Calculated properties

compound, case, method, remark, mean Br–Ir pair ICOHP at the fcc adsorption site (added Br coordinated by 3 Ir) [eV], "avg. Br-Ir ICOBI bond order (fcc hollow, added Br bonded to 3 Ir)"
"Ir(111) surface carrying 5.2 adsorbed bromine atoms per nm², with no termination before adsorption", cell area 0.76 nm², r²SCAN+rVV10, from a provisional projection, -1.57, 0.25